Calculated properties

When O3-type sodium thiochromite ((0001) biaxial strain, ε = -3%) is calculated with GGA-PBEsol (remark: without LO-TO splitting), the highest-frequency Γ mode without LO–TO splitting is 336 cm⁻¹.

We ran GGA-PBE on a nanosheet of Sb2TaNbS8 (ε_biax = +0.5% in plane) (remark: without LO-TO splitting) and found that its highest-frequency Γ mode without LO–TO splitting is 335 cm⁻¹.